Calculated properties

compound & system & functional & remark & lowest segregation energy, referenced to a substitutional site in bulk TiSi$_2$ (negative values favour segregation) [eV] \\
\hline
Ti-site Si at the (011) twin boundary in the C54 phase of TiSi$_2$ & one antisite atom per 1.13 nm², with a the shortest axis and c the longest & r2SCAN meta-GGA & not checked against measurements & -0.84 \\